Computed values

Nb4AlC2As in P-6m2, neutral Nb vacancy (site 1 of 2), 32-atom cell, from the pure elements
functional: DFT (LDA)
remark: doubtful: it includes the strain energy of another functional's geometry
formation energy: 3.68 eV

CoOsF6 in R-3, (11-20) surface, 7.8 Å film
functional: HISS
magnetic moment: 0.79 μB per atom

Sc₆SiS₅ in C2/m, (010) facet, slab thickness = 11.0 Å
functional: PET-OMAD-S (machine-learned potential)
surface energy γ: 1.17 J m⁻²

chalcopyrite cadmium tin arsenide in I4̄2d
functional: rev-vdW-DF2
formation energy from the elements: -0.09 eV atom⁻¹
experiment: formation enthalpy = -60.7 kJ/mol, or -0.157 eV/atom

Ti₅Pd in Cmmm, W atom occupying a Ti lattice site (site 3 of 3), 10% W substitution
functional: DFT (LDA)
DOS within ~0.4 eV of EF: 1.246 states/eV per atom

ScGe3 in Cmcm, (001) surface, 9.5 Å film
functional: r²SCAN+SOC
calculated Eg: 0.00 eV

Mg2CdHgTe4 in I-4, Sb substituting for Te, 1 in 16
functional: TASK
remark: doubtful
net spin magnetic moment per cell: 1.005 Bohr magnetons
maximum local spin moment: 0.245 Bohr magnetons

MgZn2WO6 in R3, Al substituting for Zn (3-fold site), 1 in 8
functional: DFT (r2SCAN)
net spin magnetic moment per cell: 1 Bohr magnetons
maximum local spin moment: 0.173 Bohr magnetons

potassium hexafluoroarsenate in C2/m, (010) facet, slab thickness = 11.5 Å
functional: HISS
IP: 12.23 eV

Ag₉Cu in Pmmm
functional: DFT (PBEsol)
lowest zone-center optical phonon frequency (negative if imaginary): 27.72 cm^-1

WMoSSe₃ in Pmm2, Sb atom occupying a S lattice site, 1/8 substitution
functional: HSE06+D3(BJ)
remark: doubtful
net spin magnetic moment per cell: 0.250 Bohr magnetons
maximum local spin moment: 0.053 Bohr magnetons

CaRuO3 in Cmcm
functional: hybrid DFT (HSE06)
DOS within ~0.4 eV of EF: 0.314 states/eV per atom

EuHg in Pm3̄m, (110) facet, slab thickness = 10.7 Å
functional: PET-OMat-S (machine-learned potential)
surface energy γ: 0.48 J m⁻²

Mo₂VSe₆ in Cm, sheet, 1-layer
functional: r²SCAN+rVV10
IP: 5.60 eV

UFe₂B₆ in Immm, Ni atom occupying a Fe lattice site, 25% Ni substitution
functional: DFT (r2SCAN)
DOS within ~0.4 eV of EF: 0.503 states/eV per atom
spin polarization near EF: 27.76 %
net spin magnetic moment per cell: 5.559 Bohr magnetons
maximum local spin moment: 1.751 Bohr magnetons

TaNb₂C₂ in R3̄m, Sc atom occupying a Nb lattice site, 1/14 substitution
functional: hybrid DFT (HSE06)
substitutional energy: -0.19 eV

Cu₁₅In₄ in P4/mmm, Pb atom occupying an In lattice site (site 1 of 2), 12.5% Pb substitution
functional: DFT (r2SCAN)
remark: doubtful
DOS within ~0.4 eV of EF: 0.326 states/eV per atom

B4NP2As in Cm, (010) surface, 4.6 Å film
functional: DFT (LDA)
IP: 5.87 eV

MgYAuAg, (110) film, ca. 7 Å thick, outermost silver exchanged for copper
functional: hybrid DFT (HSE06)
electron work function: 3.13 eV

cesium tetrafluoroantimonate(III) in C2, (100) facet, slab thickness = 11.3 Å
functional: DFT (r2SCAN)
IP: 7.01 eV

Hf₄ZrS₆Se₄ in P3m1, neutral vacant Se site (site 4 of 4), 45-atom cell, chemical potentials of the pure elements
functional: rVV10
formation energy: 3.39 eV

Zr₃TiTe₈ in R3̄m, sheet, 3L
functional: HSE12s
electron work function: 4.99 eV

MnPt₂Al₄ in R3̄m
functional: DFT (r2SCAN)
cell length a: 4.263 angstrom
c: 20.52 angstrom

Ta2Mo2S7Se in Cm
functional: rev-vdW-DF2
DOS within ~0.4 eV of EF: 0.492 states/eV per atom